r2SCAN+rVV10 gives Cl5Cs3I2Pb2 [I4/mmm, #139] a number of 5p electrons per cesium atom in filled states of 6.0, an occupied Cs 5p band centre relative to the VBM of -7.82 eV, a number of 6s electrons per lead atom in filled states of 1.9, an occupied Pb 6s band centre relative to the VBM of -6.71 eV, a number of 6p electrons per lead atom in filled states of 1.4 and a number of 5p electrons per iodine atom in filled states of 5.6.

r2SCAN+U predicts that CeIn2GaI6 [R3] has a number of 5d electrons per cerium atom in filled states of 1.7, a number of 4f electrons per cerium atom in filled states of 1.2, an occupied Ce 4f band centre relative to the VBM of -0.40 eV, a number of 5s electrons per indium atom in filled states of 2.0, an occupied In 5s band centre relative to the VBM of -2.69 eV and a number of 5p electrons per indium atom in filled states of 0.9.

DFT-r2SCAN gives Au2BaLa [Pmn2_1, #31] a number of 5p electrons per barium atom in filled states of 6.0, a centre of gravity of the occupied Ba 5p states with respect to the Fermi energy of -14.14 eV, a number of 5d electrons per lanthanum atom in filled states of 2.3, a centre of gravity of the occupied La 5d states with respect to the Fermi energy of -2.32 eV, a number of 4f electrons per lanthanum atom in filled states of 0.2 and a centre of gravity of the occupied La 4f states with respect to the Fermi energy of -2.62 eV.

DFT-r2SCAN predicts that CMoV [P3m1, #156] has a number of 3d electrons per vanadium atom in filled states of 3.8, a centre of gravity of the occupied V 3d states with respect to the Fermi energy of -2.57 eV, a number of 4d electrons per molybdenum atom in filled states of 5.1, a centre of gravity of the occupied Mo 4d states with respect to the Fermi energy of -3.24 eV, a number of 2p electrons per carbon atom in filled states of 3.2 and a centre of gravity of the occupied C 2p states with respect to the Fermi energy of -5.12 eV.

DFT-r2SCAN gives Sr2Pt3InGe4 [P-4m2] a number of 4s electrons per germanium atom in filled states of 1.5, a centre of gravity of the occupied Ge 4s states with respect to the Fermi energy of -8.84 eV, a number of 4p electrons per germanium atom in filled states of 3.0 and a centre of gravity of the occupied Ge 4p states with respect to the Fermi energy of -3.40 eV.

DFT-r2SCAN gives CHfInV [P-6m2, #187] a number of 5d electrons per hafnium atom in filled states of 3.0, a number of 3d electrons per vanadium atom in filled states of 3.8, a centre of gravity of the occupied V 3d states with respect to the Fermi energy of -2.17 eV, a number of 5s electrons per indium atom in filled states of 1.1, a centre of gravity of the occupied In 5s states with respect to the Fermi energy of -5.71 eV and a number of 5p electrons per indium atom in filled states of 2.3.

DFT-r2SCAN gives Ga3Mn6V [P2_1/m, #11] a number of 3d electrons per vanadium atom in filled states of 3.9, a centre of gravity of the occupied V 3d states with respect to the Fermi energy of -2.04 eV, a number of 3d electrons per manganese atom in filled states of 5.6, a centre of gravity of the occupied Mn 3d states with respect to the Fermi energy of -3.16 eV, a number of 4s electrons per gallium atom in filled states of 1.3 and a centre of gravity of the occupied Ga 4s states with respect to the Fermi energy of -7.25 eV.

DFT-r2SCAN predicts that Au8Sc2Zn [Immm, #71] has a number of 3d electrons per scandium atom in filled states of 1.9, a centre of gravity of the occupied Sc 3d states with respect to the Fermi energy of -2.85 eV, a number of 5d electrons per gold atom in filled states of 9.7, a centre of gravity of the occupied Au 5d states with respect to the Fermi energy of -4.73 eV, a number of 3d electrons per zinc atom in filled states of 10 and a centre of gravity of the occupied Zn 3d states with respect to the Fermi energy of -7.72 eV.

DFT-r2SCAN predicts that As4Hg9O16 [R3c, #161] has a number of 5d electrons per mercury atom in filled states of 9.9, an occupied Hg 5d band centre relative to the VBM of -5.27 eV, a number of 4s electrons per arsenic atom in filled states of 0.5, an occupied As 4s band centre relative to the VBM of -8.59 eV, a number of 4p electrons per arsenic atom in filled states of 1.2 and an occupied As 4p band centre relative to the VBM of -4.60 eV.

r2SCAN+U gives KTP-type CrFKO4P a number of 2p electrons per oxygen atom in filled states of 5.1, an occupied O 2p band centre relative to the VBM of -3.46 eV, a number of 2p electrons per fluorine atom in filled states of 5.6 and an occupied F 2p band centre relative to the VBM of -5.19 eV.

DFT-r2SCAN gives InPt2ScSr [I-4m2, #119] a number of 3d electrons per scandium atom in filled states of 1.8, a centre of gravity of the occupied Sc 3d states with respect to the Fermi energy of -2.48 eV, a number of 5d electrons per platinum atom in filled states of 9.1, a centre of gravity of the occupied Pt 5d states with respect to the Fermi energy of -3.43 eV, a number of 5s electrons per indium atom in filled states of 1.3 and a centre of gravity of the occupied In 5s states with respect to the Fermi energy of -6.06 eV.

DFT-r2SCAN gives Cu4LaRh [Cmmm, #65] a number of 5d electrons per lanthanum atom in filled states of 2.3, a centre of gravity of the occupied La 5d states with respect to the Fermi energy of -3.01 eV, a number of 4f electrons per lanthanum atom in filled states of 0.2, a centre of gravity of the occupied La 4f states with respect to the Fermi energy of -2.21 eV, a number of 4d electrons per rhodium atom in filled states of 8.5 and a centre of gravity of the occupied Rh 4d states with respect to the Fermi energy of -2.21 eV.